DFT results

Ga4SeS5 (P1); PET-MAD-S 1.6+D3(BJ) (machine-learned potential); E_f -0.9 eV/atom
SnHfS4 (#12), nanosheet, thickness 1 layer; PBE+D3(BJ); E_f -1.0 eV/atom